First-principles data

Within r2SCAN shifted to the HSE06 gap, SnMg3SrN4 in I41/a is found to have a refractive index for 589 nm light polarised normal to the c axis of 2.43 and a real part of the refractive index for E ∥ c at 589 nm of 2.38.
Within r2SCAN shifted to the HSE06 gap, CdSrAsH in P63mc is found to have a refractive index for 589 nm light polarised normal to the c axis of 3.36 and a real part of the refractive index for E ∥ c at 589 nm of 2.84.
Within r2SCAN shifted to the HSE06 gap + SOC, YbP2N4 in Cc is found to have a b-axis refractive index at 589 nm of 2.34, an index of refraction at 589 nm almost perpendicular to the ab-plane of 2.39 and a refractive index at 589 nm for light polarized at 7° to a of 2.47.
Within r2SCAN shifted to the HSE06 gap, V5CuK4O15Cl in P4 is found to have a refractive index for 589 nm light polarised normal to the c axis of 1.95 and a real part of the refractive index for E ∥ c at 589 nm of 1.90.